Computed values

Crystal & Space group & System & Functional & Remark & Result \\
\hline
a-SiO$_2$ (1.4 free OH nm⁻²) & - & etch step (*O)3SiF + HF(g) → (*O)2SiF2 + *OH (HF breaking the Si-O back bond), central Si with r(Si–F) = 1.58 Å and r(Si–O) = 1.62, 1.64, 1.66 Å before reaction, scissile bond 1.66 Å, A$_{cell}$ = 1.45 nm² & HSE06-D3(BJ)//r²SCAN+rVV10 & not checked against measurements; one patch of a glass that a learned potential made; one site of one small amorphous model; the surface is metastable, as it has a lower form & E$_{ads}$ = E(surface + reactant) − E(surface) − E(reactant) -0.40 eV; product energy relative to the separated reactants -1.88 eV; ΔE$_r$ for the best of the sites examined (separated reactants to product) -1.93 eV \\
CH$_3$CH* → CH$_3$* + CH* on Ni-terminated δ-Ni$_2$Si(100) (b < a < c) & - & - & harmonic transition-state theory on r²SCAN+rVV10//rev-vdW-DF2 & the same calculation in rev-vdW-DF2 missed its lab check on barriers & log10(k$_1$/s⁻¹), forward step, T = 200 °C 1.4; log10(k$_1$/s⁻¹), forward step, T = 300 °C 3.5; log10(k$_1$/s⁻¹), forward step, T = 400 °C 5.0; log10 of the reverse rate constant in s⁻¹ at 300 °C, per site at unit coverages 4.5 \\
gas-phase reaction BH2OC(CF3)(CHC(CF3)(O)) → BHOC(CF3)(CHC(CF3)(O)) + H & - & - & a collision-limit estimate on ωB97M(2)//PBE0-D3(BJ) with Lindemann falloff & not checked against measurements & common logarithm of an upper bound to k in s⁻¹ at 300 °C, N$_2$ bath gas at 100 Pa -1.3 \\
amorphous 1:1:4 indium-gallium-zinc oxide & - & O atom (bonded to 1 In and 3 Zn; to 3 Zn without the defect; 2.53 Å from the defect) at interstitial H (charge -1; as H on metal; nearest metals Zn at 1.6 Å, Zn at 1.9 Å, Zn at 2.6 Å, Zn at 2.8 Å and Zn at 2.9 Å) & LAK on r²SCAN geometries & such values missed their lab check; a learned potential made the glass; usually not the lowest form at this charge; includes a lasting rearrangement of the glass & ¹⁷O QCC (C_Q) -2.89 MHz \\
Ta & Im-3m & in shear on (112) along [-1-11], other stresses relaxed & GGA-PBEsol & not checked against measurements; in r2SCAN an instability sets in before the peak & engineering shear strain at peak shear stress 19.7 % \\
amorphous 2:1:3 indium-gallium-zinc oxide & - & Zn atom (neighbours O at 1.89, 1.96 and 1.99 Å; nearest metal In at 2.78 Å; 1.56 Å from the defect) at an O vacancy (charge +1; the missing O was bonded to 1 In and 2 Zn; nearest metals Zn at 1.6 Å, In at 2.0 Å, Zn at 2.5 Å, Zn at 3.3 Å and Zn at 3.4 Å) & HSE06 on r²SCAN geometries & a learned potential made the glass; the structure isn't a minimum in HSE06; it may ionize in a larger cell; this form is never the stable one in HSE06 & l = 0 component of the spin population in the atom's PAW augmentation sphere 0.016 electrons; α minus β p-electron population in the atom's PAW sphere 0.024 electrons; atomic d spin population ρ$_d$ within the PAW radius 0.016 electrons \\
Pd$_2$Si & P$\bar{6}$2m & exactly stoichiometric & r²SCAN + transition-state theory with r²SCAN vibrations & this method missed its lab check on diffusion in compounds; the vibrations may not be converged with the k-points; a lower path may exist; may depend on the cell's size; the crystal distorts easily, so it may depend on the cell; may be far off, as the crystal is nearly unstable & base-10 logarithm of the in-plane (basal) formula-unit diffusion coefficient for net, non-tracer transport, in cm²/s, at 100 °C -44.4; base-10 logarithm of the in-plane (basal) formula-unit diffusion coefficient for net, non-tracer transport, in cm²/s, at 300 °C -30.2; base-10 logarithm of the in-plane (basal) formula-unit diffusion coefficient for net, non-tracer transport, in cm²/s, at 400 °C -26.2; D$_0$ for net transport of whole formula units (not tracer), ⟂ c 0.0006 cm²/s \\
a free-standing (01-11) film of 6 cation layers cut from hexagonal (P-3m1) La2O3 & - & indexed on a 3.9 × 3.9 × 6.1 Å cell, 2×1 cell, with 3 HCl taken up on each face per 55 Å² cell & one-shot HSE06 on r²SCAN+rVV10 orbitals and geometries & not checked against measurements & specific surface energy (mean of both faces, relative to the crystal and free HCl at 0 K) -0.85 J m-2; energy relative to the bulk hexagonal (P-3m1) phase and free HCl at 0 K -242.1 meV per cation; adsorption energy per HCl relative to the bare film (negative if favorable) -1.735 eV \\
pseudomorphic Ti on a WSe$_2$ monolayer & - & θ = 1 ML & r²SCAN+rVV10 & - & Φ 3.63 eV; d$_{min}$(first layer–Se_sub) 2.50 Å; q$_{Bader}$ per atom (first layer) 0.75 e; magnitude of the topmost atomic layer's Hirshfeld magnetic moment per atom (spin only) 1.31 Bohr magnetons; d-band center (ε$_d$) of the topmost layer relative to E$_F$ 0.71 eV \\
CoSi$_2$ & - & B-steps, running along a close-packed direction with triangular microfacets, on the (111) surface, C1 (fluorite) structure, non-reconstructed stepped (331) surface, whole Si-Co-Si sandwich outermost, stoichiometric one-layer steps between 7.6 Å terraces, energetically most favourable edge in PBEsol halfway between the chemical potential limits, edge coordination down to 6 at Co & r²SCAN+rVV10 on rescaled PBEsol geometries & such dipoles came out smaller than the few measured ones & step-induced dipole moment μ per edge repeat (μ > 0 lowers the work function) 0.196 D \\
Pt & Fm$\bar{3}$m & Pt-site Re at the (111) ISF & r2SCAN meta-GGA & this method missed its lab check & change in fault energy per 1% of sites, estimated for a dilute random solid solution -4.0 mJ/m² \\
gas-phase dissociative electron attachment e⁻ + SiHMeCl → SiHMe⁻ + Cl & - & - & B2GP-PLYP-D3(BJ)//ωB97X-D3(BJ) & not checked against measurements & thermochemical threshold at 0 K 3.11 eV \\